1. CuBe (Pm-3m), tensile loading in the [110] direction, uniaxial stress state: RPBE (remark: past the first instability in r2SCAN) σ<sub>true</sub> at 22.5% tensile strain 25.4 GPa, σ<sub>true</sub> at 25% tensile strain 24.3 GPa
2. hydroxylated α-Al2O3(0001), with 15.3 bridging OH per nm², band of the bend of OH bonded to two Al and Ti (mixed with the bend of OH bonded to two Al; the 3rd highest in wavenumber of 4 such; one mode per cell) at the reacting site after the step O-SiMe3* + TiCl4 → O-TiCl3* + SiMe3Cl (earlier: SiMe3(NMe2) binds at O-H and loses NMe2 as HNMe2), 1.4 nm² cell: rev-vdW-DF2 (remark: such values missed their lab check in r2SCAN+rVV10; the product may have lower forms) harmonic vibrational frequency 937 1/cm
3. HZO (Pc), chromium dopant on a hafnium site (Cr<sub>Hf</sub>), polar orthorhombic phase, Hf and Zr in alternate (001) planes, charge +1, spin 1/2, about C1 symmetry, nucleus: O with 1 Cr at 1.86 Å and 2 Zr at 2.10 to 2.21 Å, 1.86 Å from the atom with the most spin: HSE06 hybrid DFT (remark: may be spin-contaminated) oxygen-17 hyperfine interaction tensor eigenvalue closest to zero 4.44 MHz, ¹⁷O HFC principal value A<sub>ii</sub> (second largest in magnitude) 15.6 MHz, ¹⁷O principal hyperfine coupling constant (largest in magnitude) -18.2 MHz, core correction A<sub>1c</sub> to the ¹⁷O Fermi-contact hyperfine coupling 2.29 MHz
4. 4H-silicon carbide, arsenic–hydrogen complex (As<sub>Si</sub>–H<sub>i</sub>), h configuration on the Si sublattice, M(q = +2) = 0 μ_B, M(q = +1) = 1 μ_B, with the q = +1 state metastable: HISS (remark: one charge is never the lowest (negative U); the pair isn't bound at some charges; one vibration describes it poorly; from an extrapolated curve; such barriers missed their lab check, and real ones can be far lower) classical electron capture barrier at charge +2 from the configuration coordinate diagram 0.03 eV, Marcus barrier height for electron trapping at the defect with charge +2 0.11 eV, nonradiative hole capture barrier in the Marcus approximation, charge state +1 before capture 0.00 eV
5. Ga7AlAs8 (F-43m), interstitial Pt, an ordered alloy: r2SCAN meta-GGA minimum Pt–As interatomic distance in charge state +1 2.48 angstrom, minimum Pt–Ga interatomic distance in charge state 0 2.42 angstrom
6. ruthenium monosilicide (Pm-3m), relaxed [100] tensile loading at a fixed hydrostatic pressure of 8 GPa, with the pressurized crystal as the stress and strain reference: r2SCAN meta-GGA (remark: past the first instability in r2SCAN) shortest Ru–Ru bond length at peak stress among bonds present in the unstrained crystal 2.81 angstrom, length of the longest original Ru–Ru bond at the stress maximum 3.20 angstrom, shortest Si–Si bond length at peak stress among bonds present in the unstrained crystal 2.81 angstrom, length of the longest original Si–Si bond at the stress maximum 3.20 angstrom, shortest Ru–Si bond length at peak stress among bonds present in the unstrained crystal 2.55 angstrom, length of the longest original Ru–Si bond at the stress maximum 2.55 angstrom
7. cleavage of hydrogen from surface-bound SiH<sub>2</sub>, with SiH and H both staying adsorbed, on tetragonal MoSi<sub>2</sub>(112) terminated by silicon: harmonic transition-state theory on rev-vdW-DF2 (remark: this method missed its lab check on barriers) log10 k<sub>fwd</sub> (s⁻¹) at 200 °C 6.9, log10 k<sub>fwd</sub> (s⁻¹) at 300 °C 7.9, log10 k<sub>fwd</sub> (s⁻¹) at 400 °C 8.6
8. N_O in amorphous In-Zn oxide (In:Zn = 5:1), O site, originally CN = 3 with r(O–In) = 2.05, 2.09, 2.09 Å, E<sub>C</sub> − E<sub>F</sub> = 0, w.r.t. ½N<sub>2</sub> and ½O<sub>2</sub>: HSE06 (relaxed in HSE06) (remark: a learned potential made the glass; not checked against measurements, and a related check on crystals missed; one site in one model; may include the glass's own relaxation) formation energy in charge state 0 4.59 eV
9. gaseous WCl5(NHtBu)⁻, doublet, anion of: (tert-butylamido)pentachlorotungsten: ωB97X-D3(BJ) highest Hirshfeld atomic spin density on any Cl atom 0.07, Hirshfeld spin population of the NHtBu ligand 0.01
10. polar Pca2₁ Hf<sub>0.5</sub>Zr<sub>0.5</sub>O<sub>2</sub> with anion-site N at 3.12% and charge-compensating O vacancies at 1.56% of the O sites, (111) epitaxial film, +2% biaxial strain, alloy modeled by one Hf<sub>16</sub>Zr<sub>16</sub>O<sub>61</sub>N<sub>2</sub> SQS, polarization reversal of 32 formula units along the lowest path found without constraints: r2SCAN+rVV10 (remark: not checked against measurements) transition-state energy for polarization switching, relative to the initial polar state 32.3 meV per formula unit
11. OH/Si(111) at full coverage, one OH per surface Si atom, one impact of a neutral 25 eV Ar atom, along the surface normal, aiming point 0.1 Å from the uppermost Si atom, trajectory missing H 2.1 Å above the top by 0.70 Å and O 1.7 Å above the top by 0.18 Å, 0 K slab: RPBE on r2SCAN geometries (remark: not checked against measurements; a longer run might end differently; one trajectory, not a mean) net energy change of the relaxed slab plus any departed species at rest, relative to the pristine slab and the free projectile 4.91 eV
12. indium zinc oxide (amorphous, 1 In per 3 Zn), O atom (bonded to 2 In and 2 Zn; 3.45 Å from the defect) at an O vacancy with one H 2.5 Å away (charge -1; as H on metal; the missing O was bonded to 1 In and 3 Zn; the metals nearest to the vacant site are Zn at 1.5 Å, Zn at 1.7 Å, In at 2.1 Å, Zn at 2.1 Å and Zn at 3.1 Å): HSE06 on r2SCAN geometries (remark: such values missed their lab check; a learned potential made the glass; it may ionize in a larger cell; metals trap two of the electrons, and in HSE06 such forms are almost never as stable as charge +1) electric quadrupole coupling constant C_Q of the O-17 nucleus 1.68 MHz
13. distorted, bare (100) slab of cubic TaN, surface Ta atom (bonded to 5 N, and to O of the adsorbate; 0.2 Å below the adsorbate-free surface's top heavy atom) beside intact adsorbed MoOCl4, adsorbed at an areal density of 0.65/nm²: PBEsol ΔSCF on r2SCAN+rVV10 geometries (remark: its lab check passed, but had no case like this; the thin slab distorts; the surface is metastable, as it has a lower form; partly dissociated, with a bond stretched by over 18%; the slab is probably too thin, so it may be 0.4 eV off; its calibration, in a metal, may not carry over; at best metastable, as a reacted form is lower) Ta 4f7/2 core-level binding energy relative to E<sub>F</sub> (calibrated against one experimental peak) 23.99 eV
14. Ca/GaS monolayer with one upper-face S monovacancy (one Ca atom, no substrate), adsorption minimum, atom coming from beneath the sheet: r2SCAN+rVV10 Q<sub>B</sub>(Ca) 1.53 e, m<sub>Hirshfeld</sub>(Ca) 0.00 Bohr magnetons, total spin magnetic moment 0.0 Bohr magnetons, d<sub>min</sub>(Ca–S) 2.60 angstrom
15. bixbyite In2O3 (Ia-3), C on O's site next to Ga on In's site, charge +3, spin 1/2, on the In site with 6 O at a mean 2.19 Å, about C1 symmetry, nucleus: In with 5 O at 2.08 to 2.19 Å, 4.11 Å from the atom with the most spin: r2SCAN on HSE06 geometries (remark: probably depends on the cell's size; the isotropic part lacks core polarization) indium-115 isotropic HFC constant 555 MHz, anisotropic ¹¹⁵In hyperfine interaction constant b (A∥ = a + 2b) 7.96 MHz
16. MgZn<sub>3</sub>Se<sub>4</sub> (P-43m), gallium dopant on a zinc site (Ga<sub>Zn</sub>), ordered alloy, chemical potentials referenced to the elemental phases: r2SCAN with HSE06 band edges (remark: not checked against measurements) ΔH<sub>f</sub> (E<sub>F</sub> = E<sub>VBM</sub> + E<sub>g</sub>/2) 0.31 eV, favored charge state for the Fermi level at the gap center 1 e